With r2SCAN+rVV10 with HSE06 band edges, we obtain for the cubic LiI(100)/hexagonal CaAgAs(101̄0) heterojunction, fit 2 a VBM of the film relative to the substrate of -2.95 eV.